Calculated properties

r2SCAN+rVV10 predicts that RbMgSb in P4/nmm has a net magnetization of 0.00 Bohr magnetons per atom.